First-principles data

reaction Si(CH3)3(OC(CF3)(CHC(CF3)(O)))* → hfac* + Si(CH3)3* on Ru(0001), hfac: hexafluoroacetylacetonate
functional: optB88-vdW//rev-vdW-DF2
remark: not checked against measurements
ΔE of reaction with adsorbates at infinite separation: 0.21 eV

on Ir(111), the step Ir(CH$_3$C(O)CC(CH$_3$)O)(a) → Ir(a) + CH$_3$C(O)CC(CH$_3$)O(a)
functional: optB88-vdW//rev-vdW-DF2
remark: this method puts whole depositions too far uphill
ΔE of reaction with adsorbates at infinite separation: 0.27 eV

Si(111), with one H on each top Si atom, etch step (*Si)SiBr3 → *SiBr + SiBr2(g) (SiBr2 leaving), 1.15 nm² cell
functional: HSE06-D3(BJ)//r2SCAN+rVV10
remark: not checked against measurements
E$_{rxn}$ to the adsorbed product state: 1.49 eV

H-transfer step from adsorbed CHCHC(C)O to the Mo(321) surface, CHCHC(C)O* → CCHC(C)O* + H*
functional: RPBE//rev-vdW-DF2
remark: not checked against measurements
ΔE of reaction with adsorbates at infinite separation: -0.37 eV

bare W(110), reaction OctPO3H2 → C8H18O3P* + H* (by C-H scission; OctPO3H2 = octylphosphonic acid), 1.48 nm² cell
functional: RPBE//r2SCAN+rVV10
remark: not checked against measurements
ΔE$_{rxn}$ (separated reactants → adsorbed products, surface annealed): -0.13 eV

amorphous SiO2 with 4.1 OH per nm², reaction O-H* + Hf(NMe2)4 → O-Hf(NMe2)3* + HNMe2 (Hf(NMe2)4 = tetrakis(dimethylamido)hafnium) at a full inhibitor layer of butanoic acid (bound by nPrCOOH + OH* → C4H7O2* + H2O; 3.4 per nm²), less one molecule per cell,, 1.45 nm² cell
functional: ωB97M-V//r2SCAN+rVV10
remark: not checked against measurements; one patch of a glass that a learned potential made; the slab has a lower form
reaction energy to the adsorbed products, relative to the separated reactants: -3.07 eV
ΔE$_{rxn}$ (separated reactants → separated products): -1.98 eV

H-elimination step cyclo[C(CH$_2$CH$_3$)(SiH)CHCHCHCH]* → cyclo[C(CH$_2$CH$_3$)(Si)CHCHCHCH]* + H* on a NiSi(111) slab with Ni/Si termination
functional: r2SCAN+rVV10//rev-vdW-DF2
remark: not checked against measurements; the surface itself rearranges
ΔE of reaction with adsorbates at infinite separation: -0.64 eV

dissociation of adsorbed cyclo[C(CHC)CCHCHCH] into cyclo[C(CHC)CCCHCH]* and H* on Rh(211)
functional: r2SCAN+rVV10//rev-vdW-DF2
remark: not checked against measurements; the slab's lower magnetic state isn't used
ΔE of reaction with adsorbates at infinite separation: 0.11 eV